an O vacancy near the interface of orthorhombic HfO2(100) on amorphous Al2O3, 5.9 Å into the orthorhombic HfO2 from interface 1, at a site bonded to 3 Hf / TASK (remark: one site in one model; the defect moves or rebonds away from this site; the same calculation in HSE06 missed its lab check) / transition level above valence band of orthorhombic HfO2 (+2/0) 4.47 eV
O vacancy near the o-HfO2(100)/a-SiO2 interface, 1.8 Å into the orthorhombic HfO2 from interface 2, at a site bonded to 3 Hf / TASK (remark: one site in one model; a metastable level in HSE06; not converged with the cell's size; the same calculation in HSE06 missed its lab check) / transition level above valence band of orthorhombic HfO2 (0/-1) 4.83 eV / transition level above valence band of orthorhombic HfO2 (-1/-2) 4.47 eV